crystal	symmetry	system	functional	remark	result
CaCd2P2	P-3m1	(11-20) surface plane, 4.3 Å thick film	PBEsol	-	valence band maximum below the vacuum level 4.7 eV
Si4CGe3	R3m	Si-site Al (site 1 of 4), dopant: Al, 25%	optB86b-vdW	-	electronic DOS in a window of about ±0.4 eV centered on the Fermi energy 0.196 states/eV per atom
SiGeO4	Cmmm	-	rigid-ion Morse (force field)	-	isotropic shear modulus μ (Hill approximation) 150.4 GPa; Young's modulus (Voigt–Reuss–Hill average) 385.6 GPa
InAlO3	R3c	(11-20) surface plane, 7.7 Å thick film	vdW-DF	-	theoretical min. direct gap 1.872 eV
SiC4	R3m	neutral C monovacancy (site 7 of 8), 40-atom supercell, Si-rich conditions	LDA	doubtful: it includes the strain energy of another functional's geometry	defect formation energy 2.4 eV
ordered Zn0.5Cd0.5S	P-4m2	-	LDA	doubtful: it includes the strain energy of another functional's geometry	mixing energy relative to CdS and ZnS in the F-43m structure 16.11 meV per atom
MoSSe	P63mc	S-site Bi, on 1 of 8 sublattice sites	LDA	doubtful	total spin magnetic moment of the cell 0.001 μ_B; maximum spin magnetic moment on a single atom 0.000 μ_B
Zr4Al2CN	P-3m1	neutral antisite C on the N sublattice, supercell of 32 atoms	PBE	-	electronic DOS in a window of about ±0.4 eV centered on the Fermi energy 0.374 states/eV per atom